PET-MAD-S 1.6 (machine-learned potential) gives RaCd2As2 (P-3m1) a Hill-averaged shear modulus G_H of 14.39 GPa, a Young's modulus E in the Hill approximation of 39.00 GPa, an elastic tensor component C11 of 74.25 GPa, an elastic tensor component C12 of 28.02 GPa, an elastic tensor component C13 of 31.92 GPa and an elastic tensor component C33 of 71.30 GPa.
MACE-MPA-0 (machine-learned potential) gives Ni6TiSi3Ge (Amm2) a Hill-averaged shear modulus G_H of 64.14 GPa, a Young's modulus E in the Hill approximation of 170.3 GPa, a highest Γ-point phonon frequency of the simulation cell of 390.1 cm^-1, an excess enthalpy over a mechanical mixture of P-6m2 Ni6TiGe4 and P-6m2 Ni6TiSi4 of -9.693 meV per atom, a ν_VRH of 0.328 and a longitudinal sound speed in the polycrystalline material of 6.044 km/s.
rVV10 predicts that RbLaTl2Br6 (R3) (remark: doubtful: it relaxed to a cell whose proportions differ from the given one's by over 8%) has a Hill-averaged shear modulus G_H of 2.36 GPa, a Young's modulus E in the Hill approximation of 6.64 GPa, an elastic tensor component C11 of 24.36 GPa and an elastic tensor component C12 of 19.39 GPa.
PET-OMat-S (machine-learned potential) predicts that Sc3Mn2IrSn2Ge (Pm) has a Hill-averaged shear modulus G_H of 44.65 GPa, a Young's modulus E in the Hill approximation of 113.8 GPa, a highest Γ-point phonon frequency of the simulation cell of 244.0 cm^-1, an excess enthalpy over a mechanical mixture of Amm2 Sc3Mn2IrGe3 and Amm2 Sc3Mn2IrSn3 of 15.21 meV per atom, a ν_VRH of 0.274 and a longitudinal sound speed in the polycrystalline material of 4.429 km/s.
MACE-MPA-0 (machine-learned potential) predicts that ordered Ta0.375Nb0.625 (P4/mmm) has a Hill-averaged shear modulus G_H of 10.79 GPa, a Young's modulus E in the Hill approximation of 31.70 GPa, an elastic tensor component C11 of 227.9 GPa, an elastic tensor component C12 of 139.1 GPa, an elastic tensor component C13 of 139.2 GPa and an elastic tensor component C33 of 235.5 GPa.
SevenNet-0 (machine-learned potential) predicts that SrSn2Se3 (P-3m1) has a Hill-averaged shear modulus G_H of 19.03 GPa, a Young's modulus E in the Hill approximation of 49.87 GPa, an elastic tensor component C11 of 68.36 GPa, an elastic tensor component C12 of 27.49 GPa, an elastic tensor component C13 of 36.19 GPa and an elastic tensor component C33 of 57.69 GPa.
PET-OMat-S (machine-learned potential) predicts that Nb4Mo2SiGe3 (Amm2) has a Hill-averaged shear modulus G_H of 91.64 GPa, a Young's modulus E in the Hill approximation of 235.8 GPa, a highest Γ-point phonon frequency of the simulation cell of 395.5 cm^-1, an excess enthalpy over a mechanical mixture of P4/mbm Nb2MoSi2 and P4/mbm Nb2MoGe2 of 0.811 meV per atom, a ν_VRH of 0.287 and a longitudinal sound speed in the polycrystalline material of 6.093 km/s.
PET-OMat-S (machine-learned potential) gives CoCuInBi (Pmc21) a Hill-averaged shear modulus G_H of 18.70 GPa, a Young's modulus E in the Hill approximation of 51.60 GPa, a ν_VRH of 0.379, a longitudinal sound speed in the polycrystalline material of 3.109 km/s, a speed of sound (shear waves, polycrystal) of 1.371 km/s and a Debye temperature from elastic constants of 173.8 K.
EAM (force field) gives Pt3Ni2Al (Cmmm) a Hill-averaged shear modulus G_H of 54.80 GPa, a Young's modulus E in the Hill approximation of 150.8 GPa, a ν_VRH of 0.376, a longitudinal sound speed in the polycrystalline material of 4.279 km/s, a speed of sound (shear waves, polycrystal) of 1.910 km/s and a Debye temperature from elastic constants of 269.8 K.
PET-OMAD-S (machine-learned potential) predicts that HfTi2N2 (Immm) has a Hill-averaged shear modulus G_H of 125.5 GPa, a Young's modulus E in the Hill approximation of 309.4 GPa, a ν_VRH of 0.232, a longitudinal sound speed in the polycrystalline material of 6.568 km/s, a speed of sound (shear waves, polycrystal) of 3.880 km/s and a Debye temperature from elastic constants of 558.4 K.
MACE-MPA-0 (machine-learned potential) gives WRu2Ir (Cmcm) a Hill-averaged shear modulus G_H of 201.8 GPa, a Young's modulus E in the Hill approximation of 515.6 GPa, a ν_VRH of 0.278, a longitudinal sound speed in the polycrystalline material of 6.310 km/s, a speed of sound (shear waves, polycrystal) of 3.500 km/s and a Debye temperature from elastic constants of 475.2 K.
PET-OMat-S (machine-learned potential) gives ordered Ta5Ge2.5Si0.5 (I422) a Hill-averaged shear modulus G_H of 119.0 GPa, a Young's modulus E in the Hill approximation of 297.7 GPa, an elastic tensor component C11 of 380.5 GPa, an elastic tensor component C12 of 102.3 GPa, an elastic tensor component C13 of 125.8 GPa and an elastic tensor component C33 of 326.3 GPa.
PET-OMat-S (machine-learned potential) predicts that Hf5Ru4In (P4/mmm) has a Hill-averaged shear modulus G_H of 65.10 GPa, a Young's modulus E in the Hill approximation of 169.5 GPa, an elastic tensor component C11 of 302.4 GPa, an elastic tensor component C12 of 77.97 GPa, an elastic tensor component C13 of 98.62 GPa and an elastic tensor component C33 of 168.7 GPa.
PET-MAD-S 1.6 (machine-learned potential) predicts that Hf4GePN2 (P-6m2) has a Hill-averaged shear modulus G_H of 122.7 GPa, a Young's modulus E in the Hill approximation of 301.0 GPa, an elastic tensor component C11 of 301.9 GPa, an elastic tensor component C12 of 116.3 GPa, an elastic tensor component C13 of 113.5 GPa and an elastic tensor component C33 of 365.8 GPa.
GGA-PBEsol predicts that MgZn5S3Se3 (Cm) has a Hill-averaged shear modulus G_H of 27.19 GPa, a Young's modulus E in the Hill approximation of 71.89 GPa and a ν_VRH of 0.322.
PET-OMat-S (machine-learned potential) predicts that CaLaPd4Ge2 (P-6m2) has a Hill-averaged shear modulus G_H of 26.71 GPa, a Young's modulus E in the Hill approximation of 71.19 GPa, an elastic tensor component C11 of 131.5 GPa, an elastic tensor component C12 of 73.45 GPa, an elastic tensor component C13 of 44.62 GPa and an elastic tensor component C33 of 81.83 GPa.
SevenNet-0 (machine-learned potential) gives SrSbO2Cl (P21/m) a Hill-averaged shear modulus G_H of 15.43 GPa, a Young's modulus E in the Hill approximation of 40.12 GPa, a ν_VRH of 0.300, a longitudinal sound speed in the polycrystalline material of 3.606 km/s, a speed of sound (shear waves, polycrystal) of 1.927 km/s and a Debye temperature from elastic constants of 228.3 K.
PET-OMat-S (machine-learned potential) gives Mn2HfWO8 (Cmmm) (remark: not the ground state) a Hill-averaged shear modulus G_H of 57.96 GPa, a Young's modulus E in the Hill approximation of 152.7 GPa, a ν_VRH of 0.317, a longitudinal sound speed in the polycrystalline material of 5.595 km/s, a speed of sound (shear waves, polycrystal) of 2.894 km/s and a Debye temperature from elastic constants of 421.3 K.
GFN1-xTB (tight binding) gives Ga3Al3P2As4 (Pm) a Hill-averaged shear modulus G_H of 31.62 GPa, a Young's modulus E in the Hill approximation of 81.56 GPa, a ν_VRH of 0.289 and a H_V (empirical estimate) of 4.775 GPa.
SevenNet-l3i5+D3(BJ) (machine-learned potential) predicts that In3Ga2As3PSb (Cm) has a Hill-averaged shear modulus G_H of 21.72 GPa, a Young's modulus E in the Hill approximation of 57.64 GPa, a highest Γ-point phonon frequency of the simulation cell of 330.5 cm^-1, an excess enthalpy over a mechanical mixture of R3m In3Ga2P4Sb and R3m In3Ga2As4Sb of 3.530 meV per atom, a ν_VRH of 0.327 and a H_V (empirical estimate) of 3.280 GPa.
PET-MAD-S 1.6+D3(BJ) (machine-learned potential) predicts that PNF2 (Cmc21) has a Hill-averaged shear modulus G_H of 7.96 GPa, a Young's modulus E in the Hill approximation of 20.89 GPa and a ν_VRH of 0.312.
PET-MAD-S 1.6 (machine-learned potential) predicts that ZnGePAs (Cc) has a Hill-averaged shear modulus G_H of 43.24 GPa, a Young's modulus E in the Hill approximation of 107.6 GPa, a ν_VRH of 0.244, a longitudinal sound speed in the polycrystalline material of 5.175 km/s, a speed of sound (shear waves, polycrystal) of 3.012 km/s and a Debye temperature from elastic constants of 359.2 K.
GGA-PBEsol gives Mg4HgPbSe4Te2 (Cm) a Hill-averaged shear modulus G_H of 9.60 GPa, a Young's modulus E in the Hill approximation of 26.65 GPa, a highest Γ-point phonon frequency of the simulation cell of 294.1 cm^-1, an excess enthalpy over a mechanical mixture of Cmc21 Mg2PbSe2Te and Cmc21 Mg2HgSe2Te of 14.92 meV per atom, a ν_VRH of 0.389 and a longitudinal sound speed in the polycrystalline material of 3.275 km/s.
PET-OMAD-S (machine-learned potential) gives CdHgSSe (Pmn21) a Hill-averaged shear modulus G_H of 14.60 GPa, a Young's modulus E in the Hill approximation of 40.17 GPa, a ν_VRH of 0.376, a longitudinal sound speed in the polycrystalline material of 3.335 km/s, a speed of sound (shear waves, polycrystal) of 1.487 km/s and a Debye temperature from elastic constants of 167.2 K.
PET-MAD-S 1.6 (machine-learned potential) predicts that W5As4 (I4/m) has a Hill-averaged shear modulus G_H of 86.70 GPa, a Young's modulus E in the Hill approximation of 222.1 GPa, an elastic tensor component C11 of 269.6 GPa, an elastic tensor component C12 of 132.3 GPa, an elastic tensor component C13 of 110.2 GPa and an elastic tensor component C33 of 274.2 GPa.
MACE-MPA-0 (machine-learned potential) gives Sc3Cu3SeS5 (P31m) a Hill-averaged shear modulus G_H of 33.49 GPa, a Young's modulus E in the Hill approximation of 88.13 GPa, a highest Γ-point phonon frequency of the simulation cell of 348.2 cm^-1, an excess enthalpy over a mechanical mixture of P3m1 ScCuSe2 and P3m1 ScCuS2 of 4.694 meV per atom, a ν_VRH of 0.316 and a longitudinal sound speed in the polycrystalline material of 5.484 km/s.
LDA predicts that Mg2TeS (Cm) has a Hill-averaged shear modulus G_H of 12.23 GPa, a Young's modulus E in the Hill approximation of 33.29 GPa, a ν_VRH of 0.361, a longitudinal sound speed in the polycrystalline material of 4.198 km/s, a speed of sound (shear waves, polycrystal) of 1.955 km/s and a Debye temperature from elastic constants of 218.4 K.
PET-OMAD-S (machine-learned potential) predicts that Mg6Pd8SbAs (P2/m) has a Hill-averaged shear modulus G_H of 27.53 GPa, a Young's modulus E in the Hill approximation of 76.17 GPa, a highest Γ-point phonon frequency of the simulation cell of 295.7 cm^-1, an excess enthalpy over a mechanical mixture of R-3m Mg3Pd4Sb and R-3m Mg3Pd4As of 0.569 meV per atom, a ν_VRH of 0.383 and a longitudinal sound speed in the polycrystalline material of 4.306 km/s.
PET-OMat-S (machine-learned potential) gives TaCuZn2 (P4mm) a Hill-averaged shear modulus G_H of 56.82 GPa, a Young's modulus E in the Hill approximation of 147.2 GPa, an elastic tensor component C11 of 187.3 GPa, an elastic tensor component C12 of 89.31 GPa, an elastic tensor component C13 of 97.17 GPa and an elastic tensor component C33 of 145.4 GPa.
PET-OMAD-S (machine-learned potential) predicts that In3Ga3NP4As (P1) has a Hill-averaged shear modulus G_H of 38.11 GPa, a Young's modulus E in the Hill approximation of 97.92 GPa, a highest Γ-point phonon frequency of the simulation cell of 526.5 cm^-1, an excess enthalpy over a mechanical mixture of R3 In6NP4As and R3 Ga6NP4As of -8.968 meV per atom, a ν_VRH of 0.285 and a H_V (empirical estimate) of 5.754 GPa.
SevenNet-0 (machine-learned potential) predicts that Nb6MoRu (I4/mmm) has a Hill-averaged shear modulus G_H of 16.50 GPa, a Young's modulus E in the Hill approximation of 48.26 GPa, an elastic tensor component C11 of 244.7 GPa, an elastic tensor component C12 of 211.3 GPa, an elastic tensor component C13 of 192.2 GPa and an elastic tensor component C33 of 245.1 GPa.
GGA-PBEsol gives BaCa3Pd (P63/mmc) a Hill-averaged shear modulus G_H of 9.34 GPa, a Young's modulus E in the Hill approximation of 23.58 GPa, an elastic tensor component C11 of 27.90 GPa, an elastic tensor component C12 of 11.70 GPa, an elastic tensor component C13 of 9.35 GPa and an elastic tensor component C33 of 32.28 GPa.